First-principles data

Crystal	System	Method	Remark	Result
P at the Σ9 (221)[1-10] symmetric tilt grain boundary in fcc Cu	substituting for Cu, 1.3 solute atoms per nm²	r²SCAN + Landauer transport	this method missed its lab check on pure metals' clean boundaries; may not be converged	change in specific resistance relative to the clean grain boundary 0.078 fΩ m²; RA product 0.328 fΩ m²; mean electron reflection probability 27.2 %; specific Landauer conductance (per unit area) 0.8298 ×10¹⁵ S/m²
H at the Σ5 (310)[001] symmetric tilt grain boundary in bcc Mo	interstitial, 1.27 solute atoms per nm²	r²SCAN + Landauer transport	this method missed its lab check on pure metals' clean boundaries	change in specific resistance relative to the clean grain boundary 0.027 fΩ m²; RA product 0.693 fΩ m²; mean electron reflection probability 46.0 %; specific Landauer conductance (per unit area) 0.6630 ×10¹⁵ S/m²
interstitial C at the asymmetric 70° grain boundary (10 -6 -4 1)/(8 -6 -2 -9) in hcp Ru	site ranked 9 of 94 from the most stable by a learned potential, 0.99 solute atoms per nm²	PBEsol + Landauer transport	the same calculation in r2SCAN missed its lab check on pure metals' clean boundaries	change in specific resistance relative to the clean grain boundary 0.012 fΩ m²; RA product 0.774 fΩ m²; mean reflection coefficient for electrons arriving from the (10 -6 -4 1) grain 52.0 %; mean reflection coefficient for electrons arriving from the (8 -6 -2 -9) grain 57.8 %; specific Landauer conductance (per unit area) 0.7088 ×10¹⁵ S/m²